Calculated properties

According to PBE+D3(BJ), Hf₃S₅Se (Cm) has a lattice parameter a of 13.26 Å, a b of 3.626 Å, a lattice parameter c of 8.577 Å, a density ρ of 6.452 g/cm3, a mean distance to the closest neighbouring atom of 2.545 Å and a lattice parameter β (conventional cell) of 104.7 °.